First-principles data

Calculations on a sheet of SnS (on the lattice of SnSe) with HSE06@PBE yield an electron affinity of 3.25 eV.

Calculations on a sheet of CdI2 with PBEsol yield an electron affinity of 3.83 eV.

Calculations on a sheet of MoWSe4 with PBEsol yield an electron affinity of 3.69 eV.

With PBE, we obtain for a sheet of SnGeS2 (+0.75% uniaxial strain in its plane, at right angles to a shortest lattice vector) an electron affinity of 3.86 eV.